DFT results

orthorhombic ordered CdS0.75Se0.25 (No. 38) by DFT-PBE => average volume per atom 27.0 Å3/atom
hexagonal lanthanum oxysulfide (No. 164) by DFT-PBEsol => electron effective mass m* 0.93 m₀
trigonal ZnCuO2 (No. 156) by SevenNet-l3i5 (machine-learned potential) (remark: without LO-TO splitting) => highest phonon wavenumber at q = 0 (without LO–TO splitting) 475 cm-1
tetragonal ordered PbHf0.5Zr0.5O3 (No. 87) by DFT-PBEsol => theoretical density 9.386 g/cm3, mean nearest-neighbor separation 2.184 Å, unit-cell edge length a 5.759 Å, c 8.323 Å, Pb-site bond length averaged over the 8 nearest neighbours 2.753 Å